First-principles data

Ta₂NbNi₃Al₆ (space group Cm, no. 8), neutral Nb on the Al site (Nb(Al)) (site 1 of 6), supercell of 36 atoms by DFT-LDA => electronic DOS in a window of about ±0.4 eV centered on the Fermi energy 0.636 states/eV per atom
RhAu₂Zn₃ (space group P4/mmm, no. 123) by DFT (PBEsol) => electronic DOS in a window of about ±0.4 eV centered on the Fermi energy 0.270 states/eV per atom, polycrystalline shear modulus in the Voigt-Reuss-Hill approximation 42.49 GPa, isotropic Young's modulus in the Voigt–Reuss–Hill (VRH) scheme 116.9 GPa, elastic stiffness constant C11 194.2 GPa, elastic stiffness constant C12 139.6 GPa, elastic stiffness constant C13 142.0 GPa
beta-Ti₃Au, Hf-on-Ti substitution (Hf(Ti)), site fraction 1/24 by SOGGA => electronic DOS in a window of about ±0.4 eV centered on the Fermi energy 1.119 states/eV per atom
TiNbO₄ (space group Pmma, no. 51), neutral O vacancy (V(O)) (next to 3 Ti), supercell of 24 atoms by r2SCAN+D3(BJ)-ATM => electronic DOS in a window of about ±0.4 eV centered on the Fermi energy 0.321 states/eV per atom, spin polarization near the Fermi level 69.99 %, net spin magnetisation per cell 3.972 μ_B, largest local magnetic moment (spin contribution) 0.434 μ_B
alpha-Ti (space group P63/mmc), Cd substituting for Ti, 1 in 36 by DFT-LDA => electronic DOS in a window of about ±0.4 eV centered on the Fermi energy 1.346 states/eV per atom
Ti₈C₅ (space group R-3m, no. 166), Zr-on-Ti substitution (Zr(Ti)) (4-fold site), with 3.12% zirconium by HSE06 hybrid DFT => electronic DOS in a window of about ±0.4 eV centered on the Fermi energy 0.333 states/eV per atom
τ-MnAl (space group P4/mmm), Bi substituting for Mn, 1 in 16 by r2SCAN meta-GGA => electronic DOS in a window of about ±0.4 eV centered on the Fermi energy 0.528 states/eV per atom, spin polarization near the Fermi level -29.94 %, largest local magnetic moment (spin contribution) 3.292 μ_B
LiSr₃Ru₂O₉ (space group P-3, no. 147), W-on-Sr substitution (W(Sr)) (site 1 of 2), site fraction 1/9 by r2SCAN+SOC => electronic DOS in a window of about ±0.4 eV centered on the Fermi energy 0.474 states/eV per atom
Os₂B₃ (space group P6₃/mmc, no. 194), Ag-on-Os substitution (Ag(Os)), site fraction 1/16 by DFT (PBEsol) => electronic DOS in a window of about ±0.4 eV centered on the Fermi energy 0.195 states/eV per atom
Zr₂S (space group P6₃/mmc, no. 194), neutral Kr at an interstitial site (Krᵢ), supercell of 24 atoms by r2SCAN meta-GGA => electronic DOS in a window of about ±0.4 eV centered on the Fermi energy 0.542 states/eV per atom
TiNiC (space group P-62m, no. 189), B-on-C substitution (B(C)) (next to 3 Ni and 6 Ti), site fraction 1/9 by SOGGA => electronic DOS in a window of about ±0.4 eV centered on the Fermi energy 0.604 states/eV per atom
Rh₂₁Ni₂Pt (space group Immm, no. 71) by r2SCAN meta-GGA => electronic DOS in a window of about ±0.4 eV centered on the Fermi energy 1.306 states/eV per atom, spin polarization near the Fermi level -1.48 %, largest local magnetic moment (spin contribution) 1.061 μ_B, formation energy referenced to the Fm-3m phases of Rh₇Pt and Rh₇Ni 3.834 meV atom⁻¹
Zr₃Zn₄Se (space group I4/mcm, no. 140), P-on-Se substitution (P(Se)), site fraction 1/4 by HSE06 hybrid DFT => electronic DOS in a window of about ±0.4 eV centered on the Fermi energy 0.402 states/eV per atom
Rb₂Mo₃As₃ (space group P-6m2, no. 187), neutral Rb vacancy (V(Rb)) (site 1 of 2), supercell of 32 atoms by r2SCAN meta-GGA => electronic DOS in a window of about ±0.4 eV centered on the Fermi energy 0.573 states/eV per atom
Y4IrTe3 (space group Cmmm), La substituting for Y (next to 2 Ir and 4 Te), 1 in 16 by DFT (PBEsol) => electronic DOS in a window of about ±0.4 eV centered on the Fermi energy 0.606 states/eV per atom
PdAl₂ (space group Fm-3m, no. 225), Sb-on-Al substitution (Sb(Al)), site fraction 1/32 by DFT (PBEsol) (remark: doubtful) => electronic DOS in a window of about ±0.4 eV centered on the Fermi energy 0.336 states/eV per atom
Sr2Zn3Al4Si (space group P-4m2), neutral Al vacancy (site 1 of 3), 30-atom cell by AM05 => electronic DOS in a window of about ±0.4 eV centered on the Fermi energy 0.375 states/eV per atom
Ba₂MgCu₂ (space group P4/mbm, no. 127), neutral Ba vacancy (V(Ba)), supercell of 40 atoms by HSE06 hybrid DFT => electronic DOS in a window of about ±0.4 eV centered on the Fermi energy 0.563 states/eV per atom
Ba₅GaSi₂ (space group Fmmm, no. 69) by r2SCAN+SOC => electronic DOS in a window of about ±0.4 eV centered on the Fermi energy 0.835 states/eV per atom
HfVS₂Se₂, neutral Se vacancy (Vac(Se)) in a sheet, supercell of 36 atoms by r2SCAN meta-GGA => electronic DOS in a window of about ±0.4 eV centered on the Fermi energy 0.211 states/eV per atom, spin polarization near the Fermi level 95.30 %, net spin magnetisation per cell 8 μ_B, largest local magnetic moment (spin contribution) 1.500 μ_B
NiCu8Al3 (space group C2), Li substituting for Cu (site 5 of 5), 1 in 32 by vdW-DF2 => electronic DOS in a window of about ±0.4 eV centered on the Fermi energy 0.337 states/eV per atom
Pt₇In (space group Fm-3m, no. 225) by r2SCAN+SOC => electronic DOS in a window of about ±0.4 eV centered on the Fermi energy 0.930 states/eV per atom
Hf2TiRh2NiAl3 (space group Amm2), neutral Rh vacancy, 27-atom cell by mBEEF => electronic DOS in a window of about ±0.4 eV centered on the Fermi energy 0.565 states/eV per atom
RbNaHgF6 (space group P312), neutral F vacancy, 27-atom cell by DFT-LDA (remark: doubtful: the average over energy may be far from the value at the Fermi level itself, and can even change the other way) => electronic DOS in a window of about ±0.4 eV centered on the Fermi energy 0.605 states/eV per atom